First-principles data

## B4 zinc(II) oxide
PBEsol results
calculated smallest direct gap: 0.722 eV
experimental value: band gap 3.4 eV (wurtzite, 300 K)